First-principles data

| Formula | Case | Functional | Remark | Result |
|---|---|---|---|---|
| Mo(110) with 0.5 ML O in threefold hollows, (2×1) | one impact of a neutral 25 eV Kr atom, incident along the normal, aimed at a point 0.1 Å from the highest Mo atom, on a line that passes 1.77 Å from O 1.1 Å above the top and 1.78 Å from O 1.1 Å above the top, slab at 0 K, depths below the host's highest atom, negative above it | r²SCAN molecular dynamics | one trajectory, not a mean | slab kinetic energy at 1.3 fs 0.00 eV; slab kinetic energy at 9.8 fs 0.00 eV; slab kinetic energy at 18.4 fs 0.02 eV; slab kinetic energy at 27.3 fs 0.31 eV; slab kinetic energy at 37.4 fs 2.32 eV; slab kinetic energy at 40 fs 4.22 eV |
| clean monoclinic HfO$_2$($\bar{1}$11) surface | one impact of a neutral 25 eV Br atom, incident along the normal, on a line that passes 0.80 Å from O 1.2 Å below the top and 1.59 Å from Hf 1.2 Å below the top, slab at 0 K, depths below the host's highest atom, negative above it | r²SCAN molecular dynamics | one trajectory, not a mean | slab kinetic energy at 1.2 fs 0.00 eV; slab kinetic energy at 9.2 fs 0.01 eV; slab kinetic energy at 17.3 fs 0.03 eV; slab kinetic energy at 25.3 fs 0.08 eV; slab kinetic energy at 33.5 fs 0.34 eV; slab kinetic energy at 43.7 fs 3.26 eV |